Calculated properties

* Ir4Al13(111) surface (#12): r2SCAN surface energy 1.44 J/m²
* Ag8Ga7AlO16 (P1), (-111) surface: r2SCAN (remark: may be polar) surface energy 0.96 J/m²
* Gd3YO6(12-32) surface (#148): r²SCAN+rVV10 surface energy 1.52 J/m²
* cubic perovskite SrZrO3(100) surface: r2SCAN surface energy 1.18 J/m²
* CaYBiSe4(111) surface (#10): r²SCAN+rVV10 surface energy 0.48 J/m²
* Pb2CdTeO6(101) surface (#14): r²SCAN+rVV10 (remark: perhaps lowered by a distortion) surface energy 1.23 J/m²
* LaNi4Si(041) surface (#65), NSP calculation: r2SCAN surface energy 1.63 J/m²
* Zn4O3S (I-42m), (102) surface: r²SCAN+rVV10 surface energy 0.97 J/m²
* NiMn2S4(001) surface (#74): r2SCAN surface energy 0.55 J/m²
* Sr16LuRh7Ta8O48(110) surface (#87): r2SCAN surface energy 1.34 J/m²
* Y5Mo2O12(10-1) surface (#5): r²SCAN+U+rVV10 surface energy 1.58 J/m²
* CuSbTe (C2/m), (101) surface: r²SCAN+rVV10 surface energy 0.29 J/m²